First-principles data

PBEsol at r2SCAN's lattice run on alpha-quartz SiO2 (P3221, #154), P–vacancy defect pair (P_Si–V_O), charge state +1, C1 symmetry finished: mean P–O distance (defect P to 3 O neighbours) = 1.565 Å